DFT results

Se [No. 5] by LDA → computed VBM–CBM gap 0.21 eV; vs measured: Se (hexagonal, P3121): band gap 1.74 eV (300 K, direct)
FeCoNi [No. 107] by revPBE → DOS within ~0.2 eV of E_F 1.067 states/eV per atom, Fermi velocity averaged over the Fermi surface 2.740 10⁵ m/s, spin polarization near the Fermi level -68.10 %, largest atomic spin magnetic moment 2.558 μB
FePtGa2(110) surface [No. 123], 6.3-Å-thick slab by LDA (remark: doubtful: it includes the strain energy of another functional's geometry) → surface energy per unit area 1.61 J/m^2
ordered Ge0.75Si0.25(10-10) surface [No. 186], 6.9 Å film with H-terminated surfaces by PBE (remark: doubtful: it includes the strain energy of another functional's geometry) → surface formation energy with respect to the bulk and H2 molecules 0.265 J/m^2
CoNiSi4 [No. 166], ruthenium atom occupying a cobalt lattice site, 1 out of 4 by PET-OMat-S (machine-learned potential) → substitution energy 0.72 eV
CdHgZnTe3 [No. 44] by PBE → enthalpy of formation -0.35 eV/atom
TaNbAsP [Imm2], (100) surface, 10.1 Å film by optB88-vdW → work function 4.94 eV
ordered W0.5Mo0.5S2 [No. 164], neutral molybdenum interstitial, pure-element reservoirs, 48-atom supercell by PBE (remark: doubtful: it includes the strain energy of another functional's geometry) → defect formation enthalpy ΔH_f 2.88 eV